First-principles data

gaseous Pd(CO)4, name: tetracarbonylpalladium by ωB97M-V without VV10//ωB97X-D3(BJ) → dipole moment 0.00 D
two-atom system of uncharged Cr and Ir in free space, lowest-energy state found, μ > 0 for Ir(δ+) polarity by scalar-relativistic r2SCAN → dipole moment (1.3 Å apart) -0.16 D, dipole moment (1.4 Å apart) -0.29 D, dipole moment (1.5 Å apart) -0.44 D, dipole moment (1.6 Å apart) -0.69 D, dipole moment (1.8 Å apart) -1.66 D, dipole moment (2 Å apart) -2.87 D
gaseous [ZnMe(SH)]2 by PBE0-D3(BJ) → dipole moment 0.78 D, HOMO energy -7.18 eV, calculated HOMO-LUMO gap 6.24 eV, zero-point energy 237.2 kJ/mol, standard entropy at 298 K 483 J/(mol K), harmonic wavenumber of the strongest infrared band 565 cm-1
two-atom system of uncharged O and Pd in free space, lowest-energy state found, μ > 0 for Pd(δ+) polarity by scalar-relativistic r2SCAN → dipole moment (1.1 Å apart) -1.86 D, dipole moment (1.2 Å apart) -0.84 D, dipole moment (1.3 Å apart) 0.22 D, dipole moment (1.4 Å apart) 1.22 D, dipole moment (1.5 Å apart) 2.08 D, dipole moment (1.6 Å apart) 2.76 D
gaseous Ga(CH3)F2 by ωB97X-D3(BJ) → dipole moment 3.56 D
gaseous WF5(NCO), name: pentafluoro(isocyanato)tungsten by ωB97M-V without VV10//ωB97X-D3(BJ) → dipole moment 1.42 D
gaseous NbOCl2, name: dichlorooxoniobium by ωB97M-V without VV10//ωB97X-D3(BJ) → dipole moment 0.96 D
two-atom system of uncharged Mg and Os in free space, lowest-energy state found, μ > 0 for Os(δ+) polarity by scalar-relativistic r2SCAN → dipole moment (0.6 Å apart) 3.11 D, dipole moment (0.7 Å apart) 0.58 D, dipole moment (0.8 Å apart) 0.26 D, dipole moment (0.9 Å apart) -1.11 D, dipole moment (1 Å apart) -1.95 D, dipole moment (1.1 Å apart) -1.93 D
two-atom system of uncharged Ag and Re in free space, lowest-energy state found, μ > 0 for Re(δ+) polarity by scalar-relativistic r2SCAN → dipole moment (0.4 Å apart) -1.43 D, dipole moment (0.45 Å apart) 1.33 D, dipole moment (0.5 Å apart) 1.37 D, dipole moment (0.6 Å apart) -0.36 D, dipole moment (0.7 Å apart) 2.50 D, dipole moment (0.8 Å apart) 2.51 D
gaseous Ti(N(CH3)2)3(CH3O) by ωB97X-D3(BJ) → dipole moment 0.80 D
gaseous CuCl(CNMe), CNMe: methyl isocyanide by PBE0-D3(BJ) → dipole moment 10.06 D, HOMO energy -7.02 eV, calculated HOMO-LUMO gap 5.80 eV, zero-point energy 128.4 kJ/mol, standard entropy at 298 K 335 J/(mol K), harmonic wavenumber of the strongest infrared band 2329 cm-1
gaseous CH2SiMe3, name: trimethylsilylmethyl radical by ωB97M-V without VV10//ωB97X-D3(BJ) → dipole moment 0.06 D
gaseous Zn2(C6H10NS2)4 (C6H10NS2 has SMILES S=C([S-])N1CCCCC1), from the crystal with space group P-1, 1 formula unit per primitive cell by rev-vdW-DF2 → dipole moment 0.00 D, mean Zn-S bond length 2.374 Å
gaseous W(iPr-amd)(C5Me5)(NtBu), from the crystal with space group Pnma, 4 formula units per primitive cell by rev-vdW-DF2 → dipole moment 2.50 D, mean W-N bond length 2.031 Å, mean W-C bond length 2.351 Å
two-atom system of uncharged Xe and Bi in free space, lowest-energy state found, μ > 0 for Bi(δ+) polarity by scalar-relativistic r2SCAN → dipole moment (0.9 Å apart) 0.49 D, dipole moment (1 Å apart) -0.92 D, dipole moment (1.1 Å apart) -1.74 D, dipole moment (1.2 Å apart) -2.30 D, dipole moment (1.3 Å apart) -2.72 D, dipole moment (1.4 Å apart) -3.04 D
gaseous Mo(OOSi(OSiH3)3)(OH)Cl4 by ωB97X-D3(BJ) → dipole moment 3.24 D
an isolated pair of neutral Rb and Au atoms, lowest electronic state found, positive if the Au end is positive by scalar-relativistic r2SCAN → dipole moment (0.8 Å apart) -4.35 D, dipole moment (0.9 Å apart) -3.61 D, dipole moment (1 Å apart) -3.79 D, dipole moment (1.1 Å apart) -4.17 D, dipole moment (1.2 Å apart) -4.60 D, dipole moment (1.3 Å apart) -5.01 D
gaseous Si(iBu)F3, name: trifluoro(isobutyl)silane by ωB97M-V without VV10//ωB97X-D3(BJ) → dipole moment 2.66 D
two-atom system of uncharged Rb and Re in free space, lowest-energy state found, μ > 0 for Re(δ+) polarity by scalar-relativistic r2SCAN → dipole moment (0.35 Å apart) -2.25 D, dipole moment (0.4 Å apart) -0.96 D, dipole moment (0.45 Å apart) 0.13 D, dipole moment (0.5 Å apart) -2.48 D, dipole moment (0.6 Å apart) -2.19 D, dipole moment (0.7 Å apart) -1.76 D
gaseous HfF3(OH) by PBE0-D3(BJ) → dipole moment 2.64 D, HOMO energy -10.31 eV, calculated HOMO-LUMO gap 9.50 eV, zero-point energy 47.4 kJ/mol, standard entropy at 298 K 359 J/(mol K), harmonic wavenumber of the strongest infrared band 648 cm-1
gaseous [Al(SMe)3]2 by PBE0-D3(BJ) → dipole moment 0.01 D, HOMO energy -6.77 eV, calculated HOMO-LUMO gap 5.69 eV, zero-point energy 628.5 kJ/mol, standard entropy at 298 K 706 J/(mol K), harmonic wavenumber of the strongest infrared band 455 cm-1
two-atom system of uncharged In and Sb in free space, lowest-energy state found, μ > 0 for Sb(δ+) polarity by scalar-relativistic r2SCAN → dipole moment (0.35 Å apart) -1.06 D, dipole moment (0.4 Å apart) -1.22 D, dipole moment (0.45 Å apart) -1.41 D, dipole moment (0.5 Å apart) -0.63 D, dipole moment (0.6 Å apart) -0.79 D, dipole moment (0.7 Å apart) 0.34 D
gaseous [Zr(iPr)4]2 by PBE0-D3(BJ) → dipole moment 0.06 D, HOMO energy -6.35 eV, calculated HOMO-LUMO gap 5.46 eV, zero-point energy 1921.2 kJ/mol, standard entropy at 298 K 1108 J/(mol K), harmonic wavenumber of the strongest infrared band 2998 cm-1
gaseous TeEt2 by PBE0-D3(BJ) → dipole moment 1.59 D, HOMO energy -5.64 eV, calculated HOMO-LUMO gap 5.20 eV, zero-point energy 343.7 kJ/mol, standard entropy at 298 K 370 J/(mol K), harmonic wavenumber of the strongest infrared band 3038 cm-1
gaseous i-C3F7, name: heptafluoroisopropyl radical by ωB97M-V without VV10//ωB97X-D3(BJ) → dipole moment 0.49 D
gaseous GaCpCl2, name: dichloro(cyclopentadienyl)gallium by ωB97M-V without VV10//ωB97X-D3(BJ) → dipole moment 2.82 D
gaseous MoO(OSi(OSiH3)3)(CH3O)Br2 by ωB97X-D3(BJ) → dipole moment 3.30 D
gaseous Ru(nacnac)3, nacnac: N,N'-dimethyl-2,4-pentanediiminato by PBE0-D3(BJ) → dipole moment 0.79 D, HOMO energy -4.34 eV, calculated HOMO-LUMO gap 2.79 eV, zero-point energy 1540.3 kJ/mol, standard entropy at 298 K 814 J/(mol K), harmonic wavenumber of the strongest infrared band 1558 cm-1
two-atom system of uncharged Rh and La in free space, lowest-energy state found, μ > 0 for La(δ+) polarity by scalar-relativistic r2SCAN → dipole moment (1.4 Å apart) 4.64 D, dipole moment (1.5 Å apart) 3.98 D, dipole moment (1.6 Å apart) 3.55 D, dipole moment (1.8 Å apart) 3.36 D, dipole moment (2 Å apart) 3.72 D
gaseous [PbEt2]2 by PBE0-D3(BJ) → dipole moment 0.19 D, HOMO energy -5.62 eV, calculated HOMO-LUMO gap 4.94 eV, zero-point energy 673.7 kJ/mol, standard entropy at 298 K 597 J/(mol K), harmonic wavenumber of the strongest infrared band 3015 cm-1
gaseous F2, name: fluorine by ωB97M-V without VV10//ωB97X-D3(BJ) → dipole moment 0.00 D, mean static electronic polarizability 1.23 Å³
gaseous SnCl2(NH3), name: amminedichlorotin by ωB97M-V without VV10//ωB97X-D3(BJ) → dipole moment 5.47 D